Crystal	Symmetry	System	Theory	Remark	Result
In2GaAlP4	P3m1	neutral Al(In) (site 1 of 2), 32-atom cell, from the pure elements	r2SCAN	-	formation energy E_f -0.85 eV
Ti5Cr2C2N5	R3m	-	MS-PBEl	-	average DOS within approximately ±0.4 eV of the Fermi level 0.320 states/eV per atom; spin polarisation in the vicinity of the Fermi level 3.24 %; largest atomic spin magnetic moment 2.435 μ_B
HfPd9Sn2	P4/mmm	Zn(Sn), 1 in 4	r2SCAN	-	average DOS within approximately ±0.4 eV of the Fermi level 0.417 states/eV per atom
CaAlSi	I41md	-	r2SCAN	without LO-TO splitting	highest optical phonon frequency at Γ 433 cm⁻¹